Computed values

Zr₂PtH₂ (I4/mmm, #139) | PBEsol | bulk modulus 159 GPa
HfZrCu (I4mm, #107) | PBEsol | bulk modulus 125 GPa